r2SCAN run on monoclinic HfO2, aluminum substituting for hafnium paired with calcium substituting for hafnium finished: association energy ((Al_Hf-Ca_Hf)^3- from Al_Hf^- + Ca_Hf^2-, energy released on pairing) = -0.04 eV